Within DFT (r2SCAN), a neutral Cr vacancy in TiCr2AlC2 (P63/mmc) (Cr-rich) is found to have a ΔEf without atomic relaxation of 3.81 eV and a change in net magnetic moment of 0.1 Bohr magnetons.